First-principles data

compound & system & method & remark & result \\
\hline
the reaction Si2H6* → 2 SiH3* on Si-terminated TaSi2(10-12) precovered with 9.2 Cl per nm² & 1.53 nm² cell & harmonic transition-state theory on RPBE//rev-vdW-DF2 & the surface itself rearranges; the layer rearranges into a lower form than its reference; it may split as it lands; the layer has a lower arrangement that the search missed; counts from the reactant's rearranged layer; the top may be too high, as its layer is in a higher form than the reactant's; may include a further rebuilding of the surface; the layer is metastable; only an estimate, as no saddle converged; the reactant is unbound in this method, so this means little & log10 of the forward rate constant in s⁻¹ (200 °C) -30.3; log10 of the forward rate constant in s⁻¹ (300 °C) -23.5; log10 of the forward rate constant in s⁻¹ (400 °C) -18.7 \\
reaction MoH(Cp)* → MoH* + (Cp)* on Mo(110) & - & harmonic transition-state theory on r2SCAN+rVV10//rev-vdW-DF2 & the same calculation in rev-vdW-DF2 missed its lab check on barriers; an adsorbate's ring lies on the surface, and has nearly left its metal & log10 of the forward rate constant in s⁻¹ (200 °C) 7.9; log10 of the forward rate constant in s⁻¹ (300 °C) 8.8; log10 of the forward rate constant in s⁻¹ (400 °C) 9.4 \\
acac ligand detachment from Ir(acac)3* to give Ir(acac)2* + acac* on Ir(111) with Zn preadsorbed at 15.5 × 10¹⁴ atoms/cm² & 1.61 nm² cell, acac: acetylacetonate & harmonic transition-state theory on RPBE//rev-vdW-DF2 & may be too fast, as any rise to the separated fragments isn't counted; the reactant is unbound in this method, so this means little & log10 of the forward rate constant in s⁻¹ (200 °C) -24.8; log10 of the forward rate constant in s⁻¹ (300 °C) -18.4; log10 of the forward rate constant in s⁻¹ (400 °C) -13.9 \\
Si₃H₈* → SiH₃SiH₂SiH₂* + H* on Ni/Si-terminated NiSi(111) with 2.6 preadsorbed PF₃ per nm² & 1.16 nm² cell & harmonic transition-state theory on RPBE//rev-vdW-DF2 & an adsorbed state may be short-lived; the reactant is unbound in this method, so this means little & log10 of the forward rate constant in s⁻¹ (200 °C) 8.0; log10 of the forward rate constant in s⁻¹ (300 °C) 8.8; log10 of the forward rate constant in s⁻¹ (400 °C) 9.4 \\
CH₃CH₂OH* → CH₃CHOH* + H* on Ru(0001) with 0.6 p-cymene molecules per nm² preadsorbed & 1.59 nm² cell, cymene: p-cymene & harmonic transition-state theory on r2SCAN+rVV10//rev-vdW-DF2 & the same calculation in rev-vdW-DF2 missed its lab check on clean surfaces' barriers & log10 of the forward rate constant in s⁻¹ (200 °C) 7.1; log10 of the forward rate constant in s⁻¹ (300 °C) 8.0; log10 of the forward rate constant in s⁻¹ (400 °C) 8.7; log10 of the backward rate constant in s⁻¹ (300 °C, per site at unit coverages) 5.7 \\
the reaction CH2CH(CH2)O* → CH2CH(CH)O* + H* on Pt(111) & - & harmonic transition-state theory on optB88-vdW//rev-vdW-DF2 & the same calculation in rev-vdW-DF2 missed its lab check on barriers & log10 of the forward rate constant in s⁻¹ (200 °C) 2.0; log10 of the forward rate constant in s⁻¹ (300 °C) 3.9; log10 of the forward rate constant in s⁻¹ (400 °C) 5.3; log10 of the backward rate constant in s⁻¹ (300 °C, per site at unit coverages) 8.4 \\
loss of one H atom from adsorbed CH₃CHCH₂N(CH₃)CH₃ to the surface, forming CH₃N(CH₃)CH₂CHCH₂* and H*, on Al-terminated Ni₂Al₃(10-11) & - & harmonic transition-state theory on r2SCAN+rVV10//rev-vdW-DF2 & the same calculation in rev-vdW-DF2 missed its lab check on barriers; the barrier may be too low, as DFT didn't follow the whole path & log10 of the forward rate constant in s⁻¹ (200 °C) -2.8; log10 of the forward rate constant in s⁻¹ (300 °C) 0.0; log10 of the forward rate constant in s⁻¹ (400 °C) 1.9; log10 of the backward rate constant in s⁻¹ (300 °C, per site at unit coverages) -2.3 \\
the reaction Ni(iPr-amd)2* → Ni(iPr-amd)* + iPr-amd* on Al/Ni-terminated NiAl(110) precovered with 3.0 C2H5 per nm² & 1.64 nm² cell, iPr-amd: N,N'-diisopropylacetamidinate & harmonic transition-state theory on rev-vdW-DF2 & this method missed its lab check on clean surfaces' barriers; the surface itself rearranges; DFT didn't follow the whole path; may be too fast, as any rise to the separated fragments isn't counted & log10 of the forward rate constant in s⁻¹ (200 °C) 8.5; log10 of the forward rate constant in s⁻¹ (300 °C) 9.3; log10 of the forward rate constant in s⁻¹ (400 °C) 9.9 \\
elementary step *HCHO → *CH₂ + *O on Rh(111) in the presence of 1.9 adsorbed MeCp per nm² & 1.57 nm² cell & harmonic transition-state theory on rev-vdW-DF2 & this method missed its lab check on clean surfaces' barriers & log10 of the forward rate constant in s⁻¹ (200 °C) 2.6; log10 of the forward rate constant in s⁻¹ (300 °C) 4.5; log10 of the forward rate constant in s⁻¹ (400 °C) 5.8; log10 of the backward rate constant in s⁻¹ (300 °C, per site at unit coverages) 1.0 \\
reaction Hf(N(CH3)2)3(Cp)* → Hf(N(CH3)2)2(Cp)* + N(CH3)2* on Si-terminated HfSi(210) (axes b < c < a) & - & harmonic transition-state theory on r2SCAN+rVV10//rev-vdW-DF2 & the same calculation in rev-vdW-DF2 missed its lab check on barriers; DFT didn't follow the whole path & log10 of the forward rate constant in s⁻¹ (200 °C) 8.0; log10 of the forward rate constant in s⁻¹ (300 °C) 8.7; log10 of the forward rate constant in s⁻¹ (400 °C) 9.2; log10 of the backward rate constant in s⁻¹ (300 °C, per site at unit coverages) -4.6; log10 of the reaction probability per collision from the gas (300 °C) 0.0 \\
loss of one H atom from adsorbed SiHBr₂ to the surface, forming SiBr₂* and H*, on Si-terminated Mo₅Si₃(110) & - & harmonic transition-state theory on r2SCAN+rVV10//rev-vdW-DF2 & the same calculation in rev-vdW-DF2 missed its lab check on barriers & log10 of the forward rate constant in s⁻¹ (200 °C) 5.8; log10 of the forward rate constant in s⁻¹ (300 °C) 7.1; log10 of the forward rate constant in s⁻¹ (400 °C) 8.1; log10 of the backward rate constant in s⁻¹ (300 °C, per site at unit coverages) 5.6 \\
reaction TaCp2(NH)* → TaCp(NH)* + (Cp)* on N-terminated ε-TaN(10-11) & - & harmonic transition-state theory on RPBE//rev-vdW-DF2 & the barrier may be far too high, as the path may not begin at the reactant's lowest pose; an earlier saddle may be higher & log10 of the forward rate constant in s⁻¹ (200 °C) 12.1; log10 of the forward rate constant in s⁻¹ (300 °C) 12.5; log10 of the forward rate constant in s⁻¹ (400 °C) 12.9; log10 of the backward rate constant in s⁻¹ (300 °C, per site at unit coverages) 4.0 \\
reaction Ti(N(CH3)2)2Cl2* → Ti(N(CH3)2)Cl2* + N(CH3)2* on Si-terminated C49-TiSi2(021) (axes a < c < b) & - & harmonic transition-state theory on r2SCAN+rVV10//rev-vdW-DF2 & the same calculation in rev-vdW-DF2 missed its lab check on barriers & log10 of the forward rate constant in s⁻¹ (200 °C) 7.9; log10 of the forward rate constant in s⁻¹ (300 °C) 8.8; log10 of the forward rate constant in s⁻¹ (400 °C) 9.4; log10 of the backward rate constant in s⁻¹ (300 °C, per site at unit coverages) 5.0; log10 of the reaction probability per collision from the gas (300 °C) 0.0 \\
the reaction Hf(MeCp)2* → Hf(cyclo[C(CH2)CHCHCHCH])(MeCp)* + H* on Hf/N-terminated HfN(100) & - & harmonic transition-state theory on optB88-vdW//rev-vdW-DF2 & the same calculation in rev-vdW-DF2 missed its lab check on barriers; the barrier may be too low, as DFT didn't follow the whole path & log10 of the forward rate constant in s⁻¹ (200 °C) 8.2; log10 of the forward rate constant in s⁻¹ (300 °C) 9.0; log10 of the forward rate constant in s⁻¹ (400 °C) 9.5 \\
surface reaction Al(CH₃)₂ClF* → Al(CH₃)₂F* + Cl* on aluminum-terminated D023-ZrAl₃(110) & - & harmonic transition-state theory on RPBE//rev-vdW-DF2 & the barrier may be too low, as DFT didn't follow the whole path & log10 of the forward rate constant in s⁻¹ (200 °C) 5.2; log10 of the forward rate constant in s⁻¹ (300 °C) 6.5; log10 of the forward rate constant in s⁻¹ (400 °C) 7.4; log10 of the backward rate constant in s⁻¹ (300 °C, per site at unit coverages) 7.8 \\
AlH(dmap)* dissociation to AlH* + dmap* on Ni(111) & dmap: 1-dimethylamino-2-propoxide & harmonic transition-state theory on r2SCAN+rVV10//rev-vdW-DF2 & the same calculation in rev-vdW-DF2 missed its lab check on barriers; DFT didn't follow the whole path & log10 of the forward rate constant in s⁻¹ (200 °C) 8.6; log10 of the forward rate constant in s⁻¹ (300 °C) 9.4; log10 of the forward rate constant in s⁻¹ (400 °C) 10.0; log10 of the backward rate constant in s⁻¹ (300 °C, per site at unit coverages) 6.7 \\